Calculated properties

## CaCd2Sb2 [P-3m1]
PBE results
G_Hill: 19.17 GPa
E_Hill: 49.47 GPa
elastic stiffness coefficient c11: 72.81 GPa
elastic stiffness coefficient c12: 28.51 GPa
elastic stiffness coefficient c13: 22.64 GPa
elastic stiffness coefficient c33: 62.71 GPa

## LiNaO8Zr4 [F-43m]
PET-OMat-S (machine-learned potential) results
G_Hill: 38.02 GPa
E_Hill: 101.2 GPa
elastic stiffness coefficient c11: 132.9 GPa
elastic stiffness coefficient c12: 82.75 GPa
elastic stiffness coefficient c44: 50.28 GPa

## BiGa2N3 [Cm]
PET-MAD-S 1.6 (machine-learned potential) results
G_Hill: 57.17 GPa
E_Hill: 148.5 GPa
Hill-averaged Poisson ratio: 0.299
longitudinal wave speed c_L in a polycrystal: 5.029 km/s
S-wave velocity of the polycrystalline material: 2.695 km/s
Debye temperature from elastic constants: 374.2 K

## C3Ge5 [P-43m]
PBEsol results
G_Hill: 95.62 GPa
E_Hill: 232.6 GPa
elastic stiffness coefficient c11: 232.4 GPa
elastic stiffness coefficient c12: 88.61 GPa
elastic stiffness coefficient c44: 115.7 GPa

## AlInN6Y4 [P3m1]
PET-OMat-S (machine-learned potential) results
G_Hill: 36.97 GPa
E_Hill: 100.5 GPa
elastic stiffness coefficient c11: 171.4 GPa
elastic stiffness coefficient c12: 96.89 GPa
elastic stiffness coefficient c13: 102.1 GPa
elastic stiffness coefficient c33: 134.8 GPa

## As3In8P5 [Pm]
GFN1-xTB (tight binding) results
G_Hill: 21.24 GPa
E_Hill: 57.21 GPa

## KLaO6V2 [P4/mmm]
MACE-MPA-0 (machine-learned potential) results
G_Hill: 71.35 GPa
E_Hill: 188.0 GPa
elastic stiffness coefficient c11: 239.3 GPa
elastic stiffness coefficient c12: 133.9 GPa
elastic stiffness coefficient c13: 135.6 GPa
elastic stiffness coefficient c33: 259.4 GPa

## Si4Ti3Zr [Pmmm]
SevenNet-l3i5 (machine-learned potential) results
G_Hill: 17.36 GPa
E_Hill: 49.68 GPa

## MoO9Re2 [Cmmm]
PET-OMat-S (machine-learned potential) results
G_Hill: 103.0 GPa
E_Hill: 248.0 GPa

## Ga3In2P9Sc3Y [P31m]
MACE-MPA-0 (machine-learned potential) results
G_Hill: 35.94 GPa
E_Hill: 95.13 GPa
elastic stiffness coefficient c11: 140.5 GPa
elastic stiffness coefficient c12: 61.94 GPa
elastic stiffness coefficient c13: 65.17 GPa
elastic stiffness coefficient c33: 143.9 GPa

## Cu3ZnSSe3 [Pm]
PET-OMat-S (machine-learned potential) results
G_Hill: 13.50 GPa
E_Hill: 37.96 GPa

## BiLiO6TiZr [Cm]
MACE-MPA-0 (machine-learned potential) results
G_Hill: 23.34 GPa
E_Hill: 60.55 GPa
Hill-averaged Poisson ratio: 0.297
longitudinal wave speed c_L in a polycrystal: 4.082 km/s
S-wave velocity of the polycrystalline material: 2.194 km/s
Debye temperature from elastic constants: 292.9 K

## N5Sc3Y2 [R-3m]
PET-OMat-S (machine-learned potential) results
G_Hill: 129.9 GPa
E_Hill: 311.8 GPa
elastic stiffness coefficient c11: 346.7 GPa
elastic stiffness coefficient c12: 92.17 GPa
elastic stiffness coefficient c13: 79.77 GPa
elastic stiffness coefficient c33: 362.9 GPa

## B2O6PbSn [R-3]
SevenNet-0 (machine-learned potential) results
G_Hill: 40.33 GPa
E_Hill: 106.6 GPa
elastic stiffness coefficient c11: 207.1 GPa
elastic stiffness coefficient c12: 79.98 GPa
elastic stiffness coefficient c13: 72.18 GPa
elastic stiffness coefficient c33: 100.3 GPa

## rock-salt CdS [Fm-3m]
PBE+D3 results
G_Hill: 39.26 GPa
E_Hill: 101.4 GPa
elastic stiffness coefficient c11: 138.8 GPa
elastic stiffness coefficient c12: 51.92 GPa
elastic stiffness coefficient c44: 36.69 GPa
experiment: CdS (P63mc): Young's modulus 45 GPa; CdS (hexagonal, P63mc): shear modulus 15 GPa (293 K, polycrystal average from single-crystal data)

## Li7Mn4O12Rh [C2]
MACE-MPA-0 (machine-learned potential) results
G_Hill: 60.46 GPa
E_Hill: 155.3 GPa
Hill-averaged Poisson ratio: 0.284
longitudinal wave speed c_L in a polycrystal: 6.886 km/s
S-wave velocity of the polycrystalline material: 3.782 km/s
Debye temperature from elastic constants: 598.6 K